Simulation summary

With transition-state theory on HSE06-D3(BJ)//r2SCAN+rVV10, we obtain for isopropoxodimethylaluminium adsorbed on a full inhibitor layer of acetic acid (bound by AcOH + OH* → C2H3O2* + H2O; 5.4 per nm²), less one molecule per cell, on amorphous Al$_{2}$O$_{3}$ with 7.2 OH per 100 Å² of surface (1.11 nm² of surface per supercell) (remark: not checked against measurements; one patch of a glass that a learned potential made; the reference layer relaxed to a lower form; the slab has a lower form; with estimated vibrations) a molecular desorption activation energy from the local Arrhenius slope at 250 °C of 1.57 eV, a log10 of the molecular desorption rate constant in s⁻¹ at 150 °C of 2.7, a log10 of the molecular desorption rate constant in s⁻¹ at 250 °C of 6.3 and a log10 of the molecular desorption rate constant in s⁻¹ at 350 °C of 8.7.
With transition-state theory on rev-vdW-DF2//r2SCAN+rVV10, we obtain for bis(ethylcyclopentadienyl)ruthenium adsorbed on a full inhibitor layer of butyltrihydroxysilane (bound by Si(nBu)(OH)3 + H* → SiC4H11O2* + H2O; 2.8 per nm²), less one molecule per cell, on amorphous SiO$_{2}$ with 4.1 OH per 100 Å² of surface (1.45 nm² of surface per supercell) (remark: not checked against measurements; one patch of a glass that a learned potential made; the slab has a lower form; with estimated vibrations) a molecular desorption activation energy from the local Arrhenius slope at 250 °C of 0.86 eV, a log10 of the molecular desorption rate constant in s⁻¹ at 150 °C of 8.0, a log10 of the molecular desorption rate constant in s⁻¹ at 250 °C of 9.9 and a log10 of the molecular desorption rate constant in s⁻¹ at 350 °C of 11.3.
With transition-state theory on r2SCAN+rVV10, we obtain for bis(ethylbenzene)molybdenum adsorbed on a full inhibitor layer of 3-hexyne (bound by hexyne → C6H9* + ½ H2; 2.8 per nm²), less one molecule per cell, on bare (100) face of TiN (1.78 nm² of surface per supercell) (remark: not checked against measurements; a structure isn't fully relaxed; with estimated vibrations) a molecular desorption activation energy from the local Arrhenius slope at 250 °C of 0.94 eV, a log10 of the desorption prefactor of the molecularly adsorbed species in s⁻¹ at 250 °C of 18.4, a log10 of the molecular desorption rate constant in s⁻¹ at 150 °C of 7.3, a log10 of the molecular desorption rate constant in s⁻¹ at 250 °C of 9.4 and a log10 of the molecular desorption rate constant in s⁻¹ at 350 °C of 10.9.
With transition-state theory on r2SCAN+rVV10, we obtain for (cyclopentadienyl)trimethoxohafnium adsorbed on a full inhibitor layer of (dimethylamino)trimethylsilane (bound by SiMe3(NMe2) → SiC5H14N* + ½ H2; 1.9 per nm²), less one molecule per cell, on bare Ru(0001) (1.57 nm² cell) (remark: not checked against measurements; with estimated vibrations) a molecular desorption activation energy from the local Arrhenius slope at 250 °C of 2.53 eV, a log10 of the desorption prefactor of the molecularly adsorbed species in s⁻¹ at 250 °C of 23.1, a log10 of the molecular desorption rate constant in s⁻¹ at 150 °C of -7.1, a log10 of the molecular desorption rate constant in s⁻¹ at 250 °C of -1.3 and a log10 of the molecular desorption rate constant in s⁻¹ at 350 °C of 2.6.
With transition-state theory on r2SCAN+rVV10, we obtain for WCl5 adsorbed on bare W(110) (1.13 nm² cell) (remark: a lower, reacted state exists) a molecular desorption activation energy from the local Arrhenius slope at 250 °C of 6.03 eV, a log10 of the desorption prefactor of the molecularly adsorbed species in s⁻¹ at 250 °C of 18.4, a log10 of the molecular desorption rate constant in s⁻¹ at 150 °C of -53.5, a log10 of the molecular desorption rate constant in s⁻¹ at 250 °C of -39.7, a log10 of the molecular desorption rate constant in s⁻¹ at 350 °C of -30.4 and a log10 of the molecular desorption rate constant in s⁻¹ at 450 °C of -23.7.
Calculations on bis(ethylcyclopentadienyl)ruthenium adsorbed on a full inhibitor layer of benzoic acid (bound by PhCOOH + NH2* → C7H5O2* + NH3; 4.3 per nm²), less one molecule per cell, on amorphous Si$_{3}$N$_{4}$ with surface densities of 4.3 NH$_{2}$ and 4.3 NH per nm² (1.16 nm² of surface per supercell) with transition-state theory on optB88-vdW//r2SCAN+rVV10 (remark: not checked against measurements; one patch of a glass that a learned potential made; the slab has a lower form; with estimated vibrations) yield a molecular desorption activation energy from the local Arrhenius slope at 250 °C of 0.94 eV, a log10 of the molecular desorption rate constant in s⁻¹ at 150 °C of 7.0, a log10 of the molecular desorption rate constant in s⁻¹ at 250 °C of 9.2 and a log10 of the molecular desorption rate constant in s⁻¹ at 350 °C of 10.6.
With transition-state theory on rev-vdW-DF2//r2SCAN+rVV10, we obtain for MoO2Cl2 adsorbed on a full inhibitor layer of butanal (bound by butanal → C4H7O* + ½ H2; 5.9 per nm²), less one molecule per cell, on bare Mo(110) (1.54 nm² cell) (remark: not checked against measurements; the adsorbed precursor is ionized, so this holds only at about one per cell; with estimated vibrations) a molecular desorption activation energy from the local Arrhenius slope at 400 °C of 0.49 eV, a log10 of the molecular desorption rate constant in s⁻¹ at 250 °C of 11.7 and a log10 of the molecular desorption rate constant in s⁻¹ at 400 °C of 12.7.
Calculations on (ethylcyclopentadienyl)(pyrrolyl)ruthenium adsorbed on bare Cu(111) surface (0.88 nm² of surface per supercell) with transition-state theory on optB88-vdW//r2SCAN+rVV10 (remark: not checked against measurements; a lower, reacted state exists; crowded by its periodic images) yield a molecular desorption activation energy from the local Arrhenius slope at 250 °C of 1.40 eV, a log10 of the molecular desorption rate constant in s⁻¹ at 150 °C of 1.3, a log10 of the molecular desorption rate constant in s⁻¹ at 250 °C of 4.5, a log10 of the molecular desorption rate constant in s⁻¹ at 350 °C of 6.7 and a log10 of the molecular desorption rate constant in s⁻¹ at 450 °C of 8.2.
Calculations on tricarbonyl(trimethylenemethane)ruthenium adsorbed on a full inhibitor layer of trimethoxy(propyl)silane (bound by Si(nPr)(OMe)3 + H* → SiC5H13O2* + CH4O; 2.0 per nm²), less one molecule per cell, on amorphous TiO$_{2}$ with 4.1 OH per 100 Å² of surface (1.46 nm² of surface per supercell) with transition-state theory on r2SCAN+rVV10 (remark: not checked against measurements; one patch of a glass that a learned potential made; with estimated vibrations) yield a molecular desorption activation energy from the local Arrhenius slope at 250 °C of 0.70 eV, a log10 of the desorption prefactor of the molecularly adsorbed species in s⁻¹ at 250 °C of 17.6, a log10 of the molecular desorption rate constant in s⁻¹ at 150 °C of 9.2, a log10 of the molecular desorption rate constant in s⁻¹ at 250 °C of 10.8 and a log10 of the molecular desorption rate constant in s⁻¹ at 350 °C of 11.9.
Calculations on ZrCl4 adsorbed on amorphous HfO$_{2}$ with 6.7 OH per 100 Å² of surface (1.19 nm² of surface per supercell) with transition-state theory on HSE06-D3(BJ)//r2SCAN+rVV10 (remark: not checked against measurements; includes a surface proton's move; one patch of a glass that a learned potential made) yield a molecular desorption activation energy from the local Arrhenius slope at 250 °C of 2.81 eV, a log10 of the molecular desorption rate constant in s⁻¹ at 150 °C of -14.5, a log10 of the molecular desorption rate constant in s⁻¹ at 250 °C of -8.1, a log10 of the molecular desorption rate constant in s⁻¹ at 350 °C of -3.8 and a log10 of the molecular desorption rate constant in s⁻¹ at 450 °C of -0.7.
Calculations on MoO2Cl2 adsorbed on a full inhibitor layer of butanethiol (bound by BuSH + OH* → C4H9S* + H2O; 4.1 per nm²), less one molecule per cell, on amorphous MoO$_{3}$ surface bearing 4.1 OH groups per square nanometer, a model of the native oxide on Mo metal (1.46 nm² of surface per supercell) with transition-state theory on HSE06-D3(BJ)//r2SCAN+rVV10 (remark: not checked against measurements; one patch of a glass that a learned potential made; with estimated vibrations) yield a molecular desorption activation energy from the local Arrhenius slope at 400 °C of 0.96 eV, a log10 of the molecular desorption rate constant in s⁻¹ at 250 °C of 7.9, a log10 of the molecular desorption rate constant in s⁻¹ at 400 °C of 9.9 and a log10 of the molecular desorption rate constant in s⁻¹ at 550 °C of 11.2.
With transition-state theory on optB88-vdW//r2SCAN+rVV10, we obtain for HfCl4 adsorbed on Si(100)-(2×1) with two H per dimer, one on each dimer atom (1.18 nm² of surface per supercell) (remark: not checked against measurements) a molecular desorption activation energy from the local Arrhenius slope at 250 °C of 0.47 eV, a log10 of the molecular desorption rate constant in s⁻¹ at 150 °C of 10.7, a log10 of the molecular desorption rate constant in s⁻¹ at 250 °C of 11.8, a log10 of the molecular desorption rate constant in s⁻¹ at 350 °C of 12.5 and a log10 of the molecular desorption rate constant in s⁻¹ at 450 °C of 12.9.